{"compound": "NaLiZnO2", "space_group": "C2/m, #12", "method": "HSE", "calculated band-gap energy [eV]": 3.4}
{"compound": "Mn2Fe3Co2", "system": "(110)-oriented slab, approximately 11 Å thick, indexed in the ordered unit cell, with Ni on the outermost Co sites", "method": "GGA-PBEsol", "calculated band-gap energy [eV]": 0.0}